Computed values

Compound & System & Theory & Remark & Result \\
\hline
barium-doped ZrO$_2$ in the polar Pca2_1 phase, Ba on 3.12% of cation sites with compensating V_O on 1.56% of O sites & (111) film at -1% biaxial strain, one quasi-random Zr31BaO63 cell, single domain, axis 1 the long one and 3 along the polarization as counted from fluorite & r2SCAN & not checked against measurements & stress-form piezoelectric constant (e33) -1.66 C m⁻²; stress-form piezoelectric constant (e31) -1.64 C m⁻²; stress-form piezoelectric constant (e32) -2.11 C m⁻²; stress-form piezoelectric constant (e15) -0.26 C m⁻²; stress-form piezoelectric constant (e24) 0.66 C m⁻² \\
heavily doped β-Ga$_2$O$_3$ (C2/m) in which Ce occupies 2.5% of the Ga positions (N_Ce = 9.5×10²⁰ cm⁻³) & periodic array of neutral dopants, site beside 6 O, at the undoped r2SCAN lattice, no spin-orbit coupling & TASK on r²SCAN geometries & not checked against measurements; dopant states pin the Fermi level, so the carrier count is an estimate & Ω$_{cell}$ × rms electron–dopant matrix element M$_{kk}$′ for k and k′ 0.67 Å⁻¹ apart at 1.19 eV from the band edge 31 eV Å³ \\